Task: estimate the rMS-RPBEl result for NbRu₃Co₂ [P6̄m2, No. 187].
Answer: average volume per atom 13 Å³ per atom

Task: estimate the PBEsol result for Sc₂HfCu₂ [P3̄m1, No. 164].
Answer: average volume per atom 19 Å³ per atom

Q: What does HISS+SOC give for Be₃Hg₂Se₃Te₂ [Cm, No. 8]?
A: The average volume per atom is 23 Å³ per atom.

Task: estimate the optPBE-vdW result for Ge2SeTe [Pmm2].
Answer: average volume per atom 27 Å³ per atom